We ran MACE-MPA-0 (machine-learned potential) on MgZnO2 in P3m1 and found that its relative energy E_rel (reference: P-3m1 ordering) is -0.394 meV atom⁻¹.
We ran r2SCAN on HfNbAlC in P-6m2 (remark: doubtful) and found that its relative energy E_rel (reference: P-3m1 ordering) is 3.388 meV atom⁻¹.